Calculated properties

GW (G0W0 from HSE06) run on trigonal C2 Cs2 Pd1 (P3̄m1) finished: calculated VBM–CBM gap = 2.94 eV
hybrid DFT (HSE06) run on orthorhombic Mg1 O3 Sn1 (Pnma) finished: calculated VBM–CBM gap = 3.98 eV; vs experiment: Mg1 O3 Sn1 (phase not stated): optical gap = 3.38 eV (film, direct allowed, spray-deposited from 1:1 Mg:Sn solution, annealed at 500 C, Tauc plot)